Simulation summary

Task: estimate the PBEsol result for HfPdAgIn in F-43m.
Answer: density of states within about 0.2 eV of the Fermi level 0.383 states/eV per atom, mean Fermi velocity 5.446 10⁵ m/s, shear modulus (Hill average) 31.42 GPa, Young's modulus (Hill average) 87.90 GPa, elastic constant C11 153.7 GPa and elastic constant C12 140.2 GPa

Task: estimate the HISS result for the (110) surface plane of rubidium potassium rhodium fluoride (Rb2KRhF6) in Fm-3m (9.4 Å thin film).
Answer: ionization energy 7.14 eV

Q: What does r2SCAN give for the (110) surface plane of francium potassium yttrium bromide (Fr2KYBr6) in Fm-3m (12.4 Å thin film)?
A: The electron affinity is 2.06 eV.

Q: What does HSE06 give for a neutral Ar interstitial in Y10Ga3Bi3 in P-62m (32-atom cell, from the pure elements) (remark: doubtful: it includes the strain energy of another functional's geometry)?
A: The formation energy is 2.84 eV.